First-principles data

Calculations on intermetallic Ir<sub>2</sub>PdMg<sub>3</sub> (No. 65) with SevenNet-0 (machine-learned potential) yield a heat of formation of -0.45 eV/atom. Calculations on Zr3SiSe (Cmcm) with OFR2 yield a heat of formation of -0.91 eV/atom. Calculations on PNO<sub>2</sub>Cl<sub>6</sub> (No. 12) with DFT-LDA yield a heat of formation of -0.58 eV/atom. With AM05, we obtain for intermetallic Rh<sub>2</sub>ZnAl (No. 123) a heat of formation of -0.78 eV/atom. With r²SCAN, we obtain for the scandium gallium oxide Sc<sub>3</sub>GaO (No. 47) a heat of formation of -1.57 eV/atom. With r²SCAN+D4, we obtain for Li<sub>4</sub>Cs<sub>2</sub>PSb (No. 25) a heat of formation of -0.66 eV/atom. With GGA-PBEsol, we obtain for the magnesium cadmium carbide Mg<sub>5</sub>Cd<sub>3</sub>C<sub>4</sub> (No. 215) a heat of formation of 0.52 eV/atom. Calculations on InZnAsSe (No. 160) with optB88-vdW yield a heat of formation of -0.42 eV/atom.